triclinic HgCrF8 [P-1, #2] by r2SCAN+rVV10 → formation energy -1.95 eV/atom
TiW2NiB3 [Cmcm] by r2SCAN+rVV10 → formation energy -0.65 eV/atom